{"compound": "Ce6Ni6P17", "space_group": "I-43m, cubic", "method": "r2SCAN meta-GGA", "density [g/cm^3]": 5.53, "energy above the convex hull of competing phases [meV/atom]": 7, "cohesive energy [eV per atom]": 4.76, "total DOS at the Fermi energy [per eV per atom]": 0.50}